Computed values

tetragonal KBH4 was studied in r2SCAN+rVV10, where its energy of formation equals -0.46 eV/atom. In experiments on KBH4 (Fm-3m), the formation enthalpy is -220 kJ/mol.

Within r2SCAN0, carlinite (Tl2S) is found to have an energy of formation of -0.46 eV/atom. Experimentally, Tl2S (R-3) has a formation enthalpy of -97.1 kJ/mol (298 K).